formula & symmetry & system & theory & result \\
\hline
Ba$_2$OI$_2$ & Cmmm & uniaxially strained by +2% along [010], zero transverse strain & HSE06@PBE & calculated smallest direct gap 3.555 eV \\
LiMg2 & P-62m & - & PET-OMat-S (machine-learned potential) & volume 22 Å³ per atom \\